Simulation summary

Q: What does r2SCAN meta-GGA give for CsLiS (P63/mmc)?
A: The formation energy is -1.33 eV/atom.

Q: What does DFT-LDA give for Ba4SnPbO8 (Cmmm)?
A: The formation energy is -2.60 eV/atom.

Task: estimate the PET-OMAD-S (machine-learned potential) result for TaTiC2 (P2/m).
Answer: formation energy -0.89 eV/atom

Task: estimate the DFT-LDA result for Ga2AlIn3P5As (P1) (remark: doubtful: it includes the strain energy of another functional's geometry).
Answer: formation energy -0.30 eV/atom